Simulation summary

CoNiTi₂O₆ (R3, #146), substitutional aluminum impurity at the cobalt site, 1-in-4 replacement
functional: DFT-PBE
net μ_spin per cell: 16 μ_B
max. atomic spin moment m_s: 2.307 μ_B

InSbTe₃, nanosheet
functional: DFT-PBE
remark: doubtful
electron affinity (EA): 4.87 eV

TiTaCN (R3m)
functional: DFT-r2SCAN
electronic density of states near the Fermi level (within about 0.4 eV): 0.322 states/eV per atom

MnAlGe, (100)-oriented slab, with a thickness of about 10 Å
functional: DFT-PBE
unit-cell edge length a: 3.891 angstrom
b lattice parameter: 5.922 angstrom
mean nearest-neighbour distance: 2.510 angstrom
separation of the outermost nuclei along the surface normal: 8.138 angstrom

HfO₂, (100)-oriented slab, with a thickness of about 7 Å
functional: DFT-PBE
IP: 5.71 eV

Ti, (111)-oriented slab, thickness ≈ 14 Å, Mo substituted for the outermost Ti
functional: DFT-PBE
electronic density of states near the Fermi level (within about 0.2 eV): 1.569 states/eV per atom

Ga₂AlSb₃ (Imm2, #44), (100) slab, 4.3-Å-thick slab
functional: DFT-PBEsol
mean nearest-neighbour distance: 2.609 angstrom
extent of the slab's atomic coordinates along the surface normal: 2.785 angstrom
shortest nearest-neighbor distance: 2.601 angstrom

ordered BiSbSe₁.₅Te₁.₅ (Cm, #8)
functional: r2SCAN+D3(BJ)
theoretical smallest valence-to-conduction band gap at the same k-point: 0.925 eV

Mn₃Sn (P6₃/mmc, #194), (0001) slab, 8.5-Å-thick slab
functional: DFT-PBE
remark: doubtful: it includes the strain energy of another functional's geometry
surface energy σ: 1.52 J m-2

NaBa₃BiO₆ (R-3c, #167)
functional: HSE06+D3(BJ)
theoretical band-gap energy: 3.61 eV

In2TeSe (P4/mmm)
functional: DFT-r2SCAN
electronic density of states near the Fermi level (within about 0.4 eV): 0.377 states/eV per atom
arithmetic mean of the Voigt and Reuss shear moduli: 23.41 GPa
polycrystalline Young's modulus (Hill): 60.83 GPa
excess enthalpy over a mechanical mixture of Fm-3m InTe and Fm-3m InSe: 24.73 meV/atom
polycrystalline Poisson's ratio ν (Hill average): 0.299
polycrystalline longitudinal sound velocity: 3.542 km/s

GaTeCl (Pnnm, #58), nanosheet, 3L
functional: PBE+D3
IP: 6.55 eV

Cu3Au-type MnNi₃, (111) slab, 4.1-Å-thick slab
functional: DFT-PBE
electronic density of states near the Fermi level (within about 0.2 eV): 1.125 states/eV per atom
spin polarisation in the vicinity of the Fermi level: -55.95 %
max. atomic spin moment m_s: 3.553 μ_B

Fe2CoAu (Pmmm), (110) surface, 8.7 Å film
functional: DFT (LDA)
magnetic moment per atom: 1.83 μB per atom

Si5C2Ge3 (I-4m2), (100) surface, 5.4 Å film
functional: DFT (LDA)
work function φ: 5.19 eV

MgCd₂S₃ (Pmn2₁, #31)
functional: PET-MAD-S 1.6 (machine-learned potential)
mean atomic volume: 24.4 Å3/atom

ScAgP₂S₆ (P-31c, #163), nanosheet, 2L
functional: DFT-r2SCAN
remark: doubtful
harmonic mean of the directional hole effective masses: 2.583 m0

YNbO₄ (P2/c, #13)
functional: DFT-PBEsol
harmonic mean of the directional hole effective masses: 1.711 m0
arithmetic mean of the Voigt and Reuss shear moduli: 69.94 GPa
polycrystalline Young's modulus (Hill): 183.3 GPa
polycrystalline Poisson's ratio ν (Hill average): 0.310
polycrystalline longitudinal sound velocity: 6.700 km/s

CaCdMo₂O₈ (I-4, #82), substitutional vanadium impurity at the molybdenum site (site 2 of 2), 1-in-4 replacement
functional: PBEsol+U
net μ_spin per cell: 1 μ_B
max. atomic spin moment m_s: 0.173 μ_B

iridarsenite (IrAs₂), (001) slab, 11.4-Å-thick slab
functional: HSEsol
theoretical band-gap energy: 0.00 eV
observed: bulk IrAs2 (arsenopyrite type, P21/c): optical gap = 1.0 eV (powder, 298 K, approximate value, diffuse reflectance)

CoNiGeSi, (001)-oriented slab, ~9 Å thick, indexed on the ordered crystal's axes, outermost Co replaced by Ir
functional: DFT-PBEsol
electronic density of states near the Fermi level (within about 0.2 eV): 0.338 states/eV per atom

ZrPtSi₂ (Pmc2₁, #26)
functional: DFT-r2SCAN
electronic density of states near the Fermi level (within about 0.2 eV): 0.462 states/eV per atom

YGaAl₂N₄ (P3m1, #156), neutral nitrogen monovacancy (next to 1 Al), 32-atom host supercell
functional: DFT-PBE
net μ_spin per cell: 0.999 μ_B
max. atomic spin moment m_s: 0.171 μ_B

Ga-I, aluminum substitutional, 1-in-32 replacement
functional: MACE-MPA-0 (machine-learned potential)
substitution energy E_sub: 0.14 eV

ordered ZrVGe₀.₅Si₀.₅ (P4mm, #99), neutral germanium monovacancy, 24-atom host supercell
functional: DFT-PBEsol
electronic density of states near the Fermi level (within about 0.4 eV): 0.722 states/eV per atom

ordered Mg₀.₂Zn₀.₂Cd₀.₆O (Cm, #8)
functional: SevenNet-0 (machine-learned potential)
formation energy from the elements: -1.43 eV per atom

ordered Mg₀.₂Zn₀.₈S (R3m, #160), (11-20) slab, 3.8-Å-thick slab
functional: DFT (LDA)
IP: 6.22 eV

ZnCdHfSnO₆ (R3, #146)
functional: DFT-PBEsol
conduction-band effective mass: 0.28 m0

ordered Mg₀.₅Zn₀.₅O (P3m1, #156), substitutional nitrogen impurity at the oxygen site (next to 3 Mg and 1 Zn), 1-in-18 replacement
functional: WC
net μ_spin per cell: 1 μ_B
max. atomic spin moment m_s: 0.620 μ_B

In2AlAs3 (I-4m2)
functional: HSEsol
theoretical band-gap energy: 0.98 eV

alpha-Al2O3 (R-3c), (0001) surface, 10.8 Å film
functional: HSE06@PBE
theoretical smallest valence-to-conduction band gap at the same k-point: 6.550 eV
observed: bulk Al2O3 (α, R-3c): band gap = 8.8 eV (300 K)

In2Al2SbPAs2 (Pm), Mg substituting for In (next to 1 As, 1 P and 2 Sb), 25% Mg
functional: DFT-r2SCAN
unit-cell edge length a: 6.032 angstrom
b lattice parameter: 4.033 angstrom
c: 8.515 angstrom
doped-site bond distance d_avg, averaged over the 4 nearest neighbours: 2.684 angstrom
relative change in volume per atom: -1.415 %